Calculated properties

Calculations on tetragonal MnCsP (space group No. 129) (temperature: 300) with Boltzmann equation in r2SCAN+rVV10 yield a ratio of the lattice thermal conductivity in r2SCAN with dispersion forces at 300 K in the best direction to that in the worst of 4.2, a mean width of the phonons, as a share of their frequency, in r2SCAN with dispersion forces at 300 K of 1.1 % and a share of the lattice thermal conductivity that is tunnelling between modes at 300 K by the Boltzmann equation in r2SCAN of 1.00 %. Calculations on rhombohedral PtNiS$_2$Cl$_2$ (space group No. 166) with Boltzmann equation in r2SCAN+rVV10 (remark: without scattering by spins) yield a ratio of the lattice thermal conductivity in r2SCAN with dispersion forces at 300 K in the best direction to that in the worst of 41.8, a lattice thermal conductivity in its worst direction at 300 K by the Boltzmann equation in r2SCAN of 1.01 W/(m K) and a mean lattice thermal conductivity at 300 K by the Boltzmann equation in r2SCAN of 28.59 W/(m K). With Boltzmann equation in r2SCAN+rVV10, we obtain for WSi4As2P4 (space group P21/m) (remark: without scattering by electrons; metallic, and in good metals electrons carry most of the heat; the lattice part leaves out scattering by electrons, so may be too high) a ratio of the lattice thermal conductivity in r2SCAN with dispersion forces at 300 K in the best direction to that in the worst of 31.2, a lattice thermal conductivity in its worst direction at 300 K by the Boltzmann equation in r2SCAN of 1.66 W/(m K) and a mean lattice thermal conductivity at 300 K by the Boltzmann equation in r2SCAN of 34.66 W/(m K). Calculations on tetragonal Be$_8$BaAs$_2$P$_4$ (space group No. 119) with Boltzmann equation in r2SCAN+rVV10 (remark: without scattering by electrons) yield a ratio of the lattice thermal conductivity in r2SCAN with dispersion forces at 300 K in the best direction to that in the worst of 3.8, a lattice thermal conductivity in r2SCAN with dispersion forces at 300 K in the worst direction of 2.63 W/(m K) and a mean lattice thermal conductivity at 300 K by the Boltzmann equation in r2SCAN of 7.46 W/(m K).